First-principles data

Ge4SnSiN8 (Pm)
functional: DFT (PBEsol)
E_mix (ref. Ge2SiN4 and Ge2SnN4, both Pm): 26.97 meV atom⁻¹